the reaction RuO(Me-amd)* → Ru(Me-amd)* + O* on Ru(0001) (Me-amd: N,N'-dimethylacetamidinate) was studied in rev-vdW-DF2 (remark: this method puts whole depositions too far uphill), where its ΔrE for separately adsorbed species equals -0.16 eV.

The etch step *MoO2 + *F → MoO2F(g) (the Mo is an adatom, and takes F from the terrace) on Mo(110) with a terrace F density of 0.9 per nm² (1.12 nm² supercell) was studied in RPBE//r²SCAN+rVV10 (remark: not checked against measurements), where its reaction energy with the adsorbed products as the final state equals 0.24 eV and its reaction energy, final state the adsorbed product in its most stable form found equals -0.38 eV.